Simulation summary

Within r²SCAN+rVV10, Lu3SbSe6 (Fdd2) is found to have a calculated band gap of 1.8 eV. Within r²SCAN, sodium barium oxide (Na2BaO2) (P-3m1) is found to have a calculated band gap of 3.4 eV. sodium cobalt sulfide (NaCoS2) (P-3m1) was studied in r²SCAN+rVV10, where its calculated band gap equals 1.2 eV. In the lab, CsCl (Pm-3m) shows a band gap of 8.1 eV. rocksalt cesium chloride (Fm-3m) was studied in r²SCAN+rVV10, where its calculated band gap equals 5.4 eV.